Computed values

| formula | space group | system | functional | result |
|---|---|---|---|---|
| SnIn6Te10 | R-3m | - | SG4 | density of electronic states g(E) within roughly 0.4 eV on either side of the Fermi level 0.385 states/eV per atom |
| Mo3SnS6Te2 | #156 | - | LDA (VWN) | density of electronic states g(E) within roughly 0.4 eV on either side of the Fermi level 0.117 states/eV per atom |
| RuPd2NiSi4 | Pm | - | LDA | density of electronic states g(E) within roughly 0.4 eV on either side of the Fermi level 0.278 states/eV per atom |
| TiSc2Sr3O9 | #164 | - | vdW-DF2 | density of electronic states g(E) within roughly 0.4 eV on either side of the Fermi level 0.702 states/eV per atom |
| La3Rh4Sn4 | Immm | - | r2SCAN | density of electronic states g(E) within roughly 0.4 eV on either side of the Fermi level 0.590 states/eV per atom |
| ZrCrAs | Pnma | on the lattice of ZrCrP | r2SCAN+rVV10 | density of electronic states g(E) within roughly 0.4 eV on either side of the Fermi level 0.397 states/eV per atom; largest local magnetic moment (spin contribution) 2.672 μ_B |
| NiCr5Nb6 | #71 | -2.4% uniaxial strain along [001] | r2SCAN+SOC | density of electronic states g(E) within roughly 0.4 eV on either side of the Fermi level 0.901 states/eV per atom |
| PdNi6Au2In3 | P3m1 | - | r2SCAN | density of electronic states g(E) within roughly 0.4 eV on either side of the Fermi level 0.784 states/eV per atom |
| V2WS2Se4 | #156 | spins ferromagnetic | LDA | density of electronic states g(E) within roughly 0.4 eV on either side of the Fermi level 0.458 states/eV per atom; spin polarization near the Fermi level -3.61 %; largest local magnetic moment (spin contribution) 0.592 μ_B |
| Co4Sc3LaGe2Si2 | #107 | -3% biaxial strain in the (001) plane, other dimensions held | LDA | density of electronic states g(E) within roughly 0.4 eV on either side of the Fermi level 0.706 states/eV per atom |
| Rh2La2SiGeN2 | #74 | - | BEEF-vdW | density of electronic states g(E) within roughly 0.4 eV on either side of the Fermi level 0.370 states/eV per atom |
| V2Te9 | #15 | - | rev-vdW-DF2 | density of electronic states g(E) within roughly 0.4 eV on either side of the Fermi level 0.459 states/eV per atom |
| Au4Mo | #12 | - | rMS-RPBEl | density of electronic states g(E) within roughly 0.4 eV on either side of the Fermi level 0.668 states/eV per atom; largest local magnetic moment (spin contribution) 1.708 μ_B |
| CrGeAl2 | I4/mmm | at 5 GPa | PBEsol | density of electronic states g(E) within roughly 0.4 eV on either side of the Fermi level 0.593 states/eV per atom; largest local magnetic moment (spin contribution) 1.845 μ_B; MAE (positive for easy axis) 0.010 meV/atom; K_MCA (> 0 for an easy axis) 0.117 MJ/m³; orbital contribution to the magnetic moment of the most magnetic element -0.017 μ_B |
| Sn3VSSe7 | #156 | - | r2SCAN+D3(BJ)+SOC | density of electronic states g(E) within roughly 0.4 eV on either side of the Fermi level 0.258 states/eV per atom; largest local magnetic moment (spin contribution) 1.641 μ_B; largest magnitude of the atomic orbital moment μ_L 0.043 μ_B |
| ZnPt2Mn | #166 | - | SOGGA11 | density of electronic states g(E) within roughly 0.4 eV on either side of the Fermi level 0.498 states/eV per atom; largest local magnetic moment (spin contribution) 3.729 μ_B |